{"formula": "BaCaInZn", "sg": "F-43m, No. 216", "case": "substitutional sodium on the calcium site, 1 in 8", "xc": "hybrid DFT (HSE06)", "remark": "doubtful", "energy of substitution [eV]": 0.86}
{"formula": "La2NiPt3Si4", "sg": "P-4m2, No. 115", "case": "neutral platinum-on-lanthanum antisite, 30-atom cell, from the pure elements", "xc": "BEEF-vdW", "remark": "doubtful: it includes the strain energy of another functional's geometry", "ΔEf [eV]": 3.48}
{"formula": "B6MgSc2", "sg": "P6/mmm, No. 191", "case": "(10-10) surface, 14.0 Å film", "xc": "DFT (r2SCAN)", "γ_surf [J/m2]": 2.94}
{"formula": "NbO", "sg": "Pm-3m", "xc": "DFT (r2SCAN)", "density of states within about 0.2 eV of the Fermi energy [states/eV per atom]": 0.344}